First-principles data

| crystal | symmetry | system | method | remark | result |
|---|---|---|---|---|---|
| amorphous In-Ga-Zn-O (In:Ga:Zn = 5:1:3) | - | In atom (bonded to 6 O; 2.53 Å from the defect) (the lower in coupling of 2 such) at interstitial H (charge +1; as a hydroxyl; nearest metals In at 2.5 Å, In at 2.5 Å, In at 3.0 Å, In at 3.0 Å and In at 3.0 Å) | HSE06 on r2SCAN geometries | such values missed their lab check, which had only other elements; a learned potential made the glass | nuclear quadrupole interaction constant C_Q(¹¹⁵In) -232 MHz |
| V_Si near the SiO2/Si0.75Ge0.25(001) interface (Si0.75Ge0.25 pseudomorphic to Si) | - | 8.9 Å into the Si0.75Ge0.25 from interface 2, at a site bonded to 1 Ge + 3 Si, Fermi level at the VBM of Si0.75Ge0.25, against Si | r²SCAN | one site in one model; not checked against measurements | E^f (q = +2) 4.29 eV; E^f (q = 0) 3.68 eV |
| NiAl (nickel monoaluminide) | Pm-3m, no. 221 | substitutional Ru impurity at the Al site (RuAl) | RPBE + defect scattering theory | not checked against measurements | residual resistivity per atomic percent in the dilute limit 13.2 μΩ cm per at.% |
| bare Si(001)-2×1 surface | - | reaction Si2H6(g) → Si2H5* + H* (dissociative adsorption) at neighbouring atoms of two dimers in one row (bare Ge and bare Ge), lateral cell area of 2.36 nm² | transition-state theory on HSE06-D3(BJ)//r2SCAN+rVV10 | r2SCAN+rVV10 missed its lab check on barriers; a state with two lone dangling bonds may have a lower, spin-polarized form | log10 r (r in s⁻¹ per free site), from the gas phase at 1 Torr and 400 °C 2.6; log10 r (r in s⁻¹ per free site), from the gas phase at 1 Torr and 600 °C 2.4; log10 r (r in s⁻¹ per free site), from the gas phase at 1 Torr and 800 °C 2.3; log10 r (r in s⁻¹ per free site), from the gas phase at 1 Torr and 1000 °C 2.3; base-10 logarithm of the rate constant (s⁻¹) at 400 °C, with the adsorbed state as the initial state 7.6; base-10 logarithm of the rate constant (s⁻¹) at 600 °C, with the adsorbed state as the initial state 8.6 |
| single Ru adatom on the Ru_0.75Ga_0.25 surface alloy on Ru(0001) (alloyed in the top layer only) | - | - | RPBE | the same calculation in r2SCAN+rVV10 missed its lab check on metal adatoms; functionals disagree on its spin; the added element's arrangement is assumed | ΔE_ads from the free atom (negative = exothermic) -4.657 eV |
| [TiCl(H2O)5]³⁺(aq) + Cl⁻(aq) ⇌ [TiCl2(H2O)4]²⁺(aq) + H2O | - | - | ωB97M-V/SMD//B3LYP-D4 with 12 explicit outer waters | this method missed its lab check; the method's mean absolute error on like measurements is 1.8 log units | binding constant expressed as log10 K at 25 °C -4.9; ΔG° of reaction at 25 °C 27.9 kJ mol⁻¹ |
| polar orthorhombic (Pca21) HfO2 with N on 6.25% of the anion sites and compensating vacancies on 3.12% of the O sites | - | stress-free, Hf32O58N4 cell | HSE06 | not checked against measurements | unit-cell edge length a 5.207 Å; b-axis lattice parameter 5.056 Å; lattice constant c 5.076 Å |
| gaseous SiH3 | - | name: silyl radical | binary-encounter-Bethe (BEB) theory on Hartree-Fock orbitals with an ωB97M-V threshold | - | peak electron-impact total ionization cross section (TICS) 4.87 Å² |
| TiO2 in the rutile structure with Al on 2 of the Ti sites and 1 O site left vacant in 8 formula units | - | lowest arrangement found, (110) film strained 50% of the way to the lattice of MoO2, space group Cm, the ideal rutile cell's axes a ≤ b, single domain at 0 K and fixed strain | PBEsol | the same calculation in r2SCAN+rVV10 missed its lab check; the cell is polar, so this may be a frozen ferroelectric's response; undoped rutile TiO2 comes out much too soft | static relative permittivity εr (lowest principal value) 33.2; intermediate principal static dielectric constant 47.7; static dielectric constant κ along the highest-permittivity principal axis 113 |
| amorphous InGaZnO4 | - | In atom (bonded to 5 O; 2.59 Å from the defect) at an O vacancy holding two H (charge +2; as one H on metal and a hydroxyl; the missing O was bonded to 2 In and 1 Ga; nearest metals Ga at 1.8 Å, In at 2.1 Å, In at 3.0 Å, Ga at 3.7 Å and Ga at 3.7 Å) | r²SCAN | such values missed their lab check, which had only other elements; a learned potential made the glass | nuclear quadrupole interaction constant C_Q(¹¹⁵In) 248 MHz; η (EFG) 0.14 |
| tetragonal Hf0.5Zr0.5O2 in P42/nmc with Ca at 3.12% of the cation sites, compensating O vacancies at 1.56% and non-compensating O vacancies at 3.12% of the O sites | - | relaxed lattice parameters and positions (zero stress), one Zr16Hf15CaO61 SQS, no configurational averaging | HSE06 | the same calculation in r2SCAN+rVV10 missed its lab check; the tetragonal cell is distorted, and is tetragonal only on average; functionals disagree widely | average low-frequency dielectric constant at constant strain 33.5; smallest principal value of εr^S (static) 21.4; intermediate principal component of the static permittivity tensor (clamped) 37.8; largest principal static relative permittivity ε^S 41.3 |
| single S interstitial in the interior of a freestanding, 2% biaxially compressed 2H-WS2 monolayer | - | - | r2SCAN+rVV10 | the same atoms are lower as another defect; such values missed their lab check | (2+/+) charge transition level above the VBM -0.44 eV; (2+/+) charge transition level below the CBM 2.54 eV; vacuum-referenced (+2/+1) charge transition level -6.30 eV; (+/0) charge transition level above the VBM 0.41 eV; (+/0) charge transition level below the CBM 1.70 eV; vacuum-referenced (+1/0) charge transition level -5.46 eV |